{"formula": "ordered Mg0.5Zn0.5S0.75Se0.25", "sg": "P3m1", "xc": "DFT-PBEsol", "static dielectric constant": 8}
{"formula": "Rb2CdF4", "sg": "I4/mmm", "case": "-0.8% biaxial strain in the (001) plane", "xc": "r2SCAN+D3(BJ)-ATM", "static dielectric constant": 9}
{"formula": "BaSeBr", "sg": "Immm", "xc": "DFT-PBEsol", "static dielectric constant": 7}
{"formula": "NaCd2InSe2S2", "sg": "Fmm2", "xc": "DFT-PBEsol", "remark": "doubtful", "static dielectric constant": 9}
{"formula": "ordered Mg0.25Zn0.75S0.5Se0.5", "sg": "R3m", "xc": "DFT-PBEsol", "static dielectric constant": 9}
{"formula": "ordered Mg0.5Zn0.5SiO3", "sg": "I222", "xc": "DFT-PBEsol", "static dielectric constant": 5}
{"formula": "Bi2GaScS6", "sg": "Pm", "xc": "DFT-PBEsol", "remark": "doubtful", "static dielectric constant": 37}
{"formula": "YLaCN2O2", "sg": "P3m1", "xc": "DFT (r2SCAN)", "static dielectric constant": 12}
{"formula": "SnBaF4", "sg": "Amm2", "xc": "SG4", "static dielectric constant": 11}
{"formula": "Th2NAsO", "sg": "P3m1", "xc": "DFT (r2SCAN)", "static dielectric constant": 25}
{"formula": "Zr2Pt2GeSn", "sg": "R3m", "case": "on the lattice of Ti2Pt2GeSn", "xc": "DFT-PBEsol", "static dielectric constant": 19}
{"formula": "SnSrO3", "sg": "C2/m", "measured": "SnSrO3 (Pnma): static permittivity 12 (ceramic)", "xc": "DFT-PBEsol", "static dielectric constant": 13}